When Tb7MnBr12 in #148 is calculated with r²SCAN+rVV10 (remark: 4f levels left out; 4f moments left out), the gap slope with pressure is -116 meV/GPa, the calculated gap slope with log volume is 2.52 eV, the calculated least direct gap slope with log volume is 2.25 eV, the log moment slope with log volume is 0.27 and the hydrostatic bulk modulus is 21.7 GPa.